Computed values

monoclinic C₂H₁₂GaN₂O₁₁P₃ (Cc, monoclinic) by r2SCAN+rVV10 => bulk modulus B0 47 GPa
AcFeCoSi2 (I-4m2) by DFT (r2SCAN) => mean atomic volume 17.9 Å3/atom
orthorhombic Ti₄PdCu (Cmmm, orthorhombic) by DFT (r2SCAN) => Ti–Cu nearest-neighbor distance 2.73 angstrom, Ti–Pd nearest-neighbor distance 2.73 angstrom
tetragonal Ba₂Ir₃AgSn₄ (P-4m2, tetragonal) by DFT (r2SCAN) => Ba 5p orbital occupancy per atom 6.0, barium 5p band centre (filled states only, Fermi level at zero) -13.30 eV, Ir 5d orbital occupancy per atom 8.3, iridium 5d band centre (filled states only, Fermi level at zero) -2.21 eV, Ag 4d orbital occupancy per atom 9.8, silver 4d band centre (filled states only, Fermi level at zero) -5.43 eV
CaMnCoGe2 (I-4m2) by DFT (r2SCAN) => volume-normalised absorption cross-section of a small spherical particle in water over 400–700 nm 14 μm²/μm³, volume-normalised absorption cross-section of a small spherical particle in water over 700–1350 nm 5.2 μm²/μm³
BaCo2(AsO4)2 (R-3) by r2SCAN+U => average QTAIM atomic volume of Ba 24.9 Å3, average QTAIM atomic volume of Co 8.7 Å3, average QTAIM atomic volume of As 7.7 Å3, average QTAIM atomic volume of O 14.1 Å3
hexagonal Zr₆RhSe₂ (P-62m, hexagonal) by DFT (r2SCAN) => unscreened plasma frequency 3.22 eV, RMS Fermi velocity 3.78 ×10⁵ m/s, interconnect figure of merit ρλ 18.8 ×10⁻¹⁶ Ω m², ωp,min 1.87 eV, Drude plasma energy (maximum over directions) 4.91 eV, ρ0λ along the best axis 8.30 ×10⁻¹⁶ Ω m²
Sc5ZrIn6 (Immm) by DFT (r2SCAN) => Sc 3d PDOS at EF (states/eV/Sc atom) 0.80, Zr 4d PDOS at EF (states/eV/Zr atom) 0.76, In 5s PDOS at EF (states/eV/In atom) 0.029, In 5p PDOS at EF (states/eV/In atom) 0.19
monoclinic Ti₂VO₅ (C2/c, monoclinic) by r2SCAN+U => principal EFG component Vzz at the Ti site 1.35 ×10²¹ V/m², asymmetry parameter of the electric field gradient at Ti 0.70, Ti quadrupolar coupling magnitude 8.09 MHz, frequency of the uppermost Ti NQR line 1.64 MHz, principal EFG component Vzz at the V site -1.74 ×10²¹ V/m², asymmetry parameter of the electric field gradient at V 0.81
triclinic C₁₇H₁₄Cl₂N₂O₂ (P-1, triclinic) by r2SCAN+rVV10 => conduction-band effective mass 3.10 m_e
monoclinic Ca₃PaPu₂N₆ (C2/m, monoclinic) by DFT (r2SCAN) => average Ca Bader charge 1.45 e, average Pa Bader charge 2.44 e, average Pu Bader charge 1.91 e, average N Bader charge -1.77 e
Ca3Mg7Zn2 (R-3m) by DFT (r2SCAN) (remark: metallic, and in good metals electrons carry most of the heat) => Pugh's ratio B/G 1.57, P-wave velocity VP 5.36 km/s, S-wave velocity VS 3.15 km/s, average sound speed v_avg 3.49 km/s, Debye temperature 353 K, glass limit of κ_lat 0.75 W/mK
YbGa4 (C2/m) by DFT (r2SCAN) => volume-normalised absorption cross-section of a small spherical particle in water over 400–700 nm 9.2 μm²/μm³, volume-normalised absorption cross-section of a small spherical particle in water over 700–1350 nm 3.7 μm²/μm³
Cs2LiGa3F12 (R-3m) by r2SCAN with spin–orbit coupling => spin splitting of the valence band 0.00 meV, spin-splitting coefficient αVB 0.00 eV Å, conduction band spin-splitting energy 0.00 meV, k-linear conduction-band spin-splitting coefficient 0.00 eV Å
monoclinic La₆Bi₃SbSe₂ (C2/m, monoclinic) by r2SCAN+rVV10 => worst-axis resistivity scaling figure of merit ρ0 × λ 31.4 ×10⁻¹⁶ Ω m²
tetragonal BaMg₂PtGe (I4mm, tetragonal) by DFT (r2SCAN) => N(EF) with SOC 0.40 per eV per atom
orthorhombic HfAgZn₁₄ (Amm2, orthorhombic) by DFT (r2SCAN) => CIE 1976 lightness 88, CIELAB red-green coordinate a* 0.00, yellowness (b*) -1, C* value in CIELAB color space 1
beta-YAl₃ by DFT (r2SCAN) => worst-axis resistivity scaling figure of merit ρ0 × λ 19.9 ×10⁻¹⁶ Ω m²
Ba4CaCu2Cr4F28 (C2) by hybrid DFT (HSE06) => calculated band gap 1.38 eV
Fr2YAgCl6 (Fm-3m) by r2SCAN+rVV10 => formation energy per atom -2.21 eV per atom
monoclinic CoPdSe₄ (P2/m, monoclinic) by r2SCAN+rVV10 => electronic DOS at the Fermi energy 0.27 per eV per atom
monoclinic ordered La₃PTe₀.₅Se₁.₅ (C2/m, monoclinic) by r2SCAN+rVV10 => La–P nearest-neighbor distance 2.95 angstrom, La–Se nearest-neighbor distance 2.98 angstrom, La–Te nearest-neighbor distance 3.16 angstrom
orthorhombic LiCoPdO₄ (Imma, orthorhombic) by r2SCAN+U => me* along c 0.76 m_e, electron m* (∥ a) 0.87 m_e, effective mass of electrons along the crystallographic b axis 0.88 m_e
tetragonal NdScGe (I4/mmm, tetragonal) by DFT (r2SCAN) (remark: metallic, and in good metals electrons carry most of the heat) => Pugh's ratio B/G 1.48, P-wave velocity VP 4.81 km/s, S-wave velocity VS 2.87 km/s, average sound speed v_avg 3.18 km/s, Debye temperature 324 K, glass limit of κ_lat 0.69 W/mK
rhombohedral CeZnAsN (R-3m, rhombohedral) by DFT (r2SCAN) => Ce–N nearest-neighbor distance 2.24 angstrom, Zn–As nearest-neighbor distance 2.45 angstrom
monoclinic RbPuF₅ (C2/c, monoclinic) by hybrid DFT (HSE06) => calculated smallest valence-to-conduction band separation at the same k-point 3.76 eV
triclinic C₆H₈GdNO₉S (P-1, triclinic) by r2SCAN+rVV10 => magnetic moment 0.27 μ_B/atom
monoclinic BiSb₁₁ (Cm, monoclinic) by r2SCAN+rVV10 => electronic DOS at the Fermi energy 0.036 per eV per atom
YPd3 (P63/mmc) by DFT (r2SCAN) => modulus of rigidity (G) 46.6 GPa, Young's modulus (Y) 125 GPa, Poisson's ratio 0.35, D_calc 9.78 g/cm^3, B 135 GPa, AU 0.12
hexagonal Ni₃Al₉Si (P6₃/mmc, hexagonal) by DFT (r2SCAN) => bulk modulus B0 125 GPa
monoclinic CsCuCrTe₂Se (P2₁/m, monoclinic) by r2SCAN+rVV10 => N(EF) with SOC 0.27 per eV per atom
Mg2Cr3TiS8 (R-3m) by r2SCAN with spin–orbit coupling => Cr orbital magnetic moment (spin quantization axis along c) -0.019 μB, Ti orbital magnetic moment (spin quantization axis along c) -0.003 μB, local orbital moment on Cr for spin quantisation along the a axis -0.019 μB, local orbital moment on Ti for spin quantisation along the a axis -0.019 μB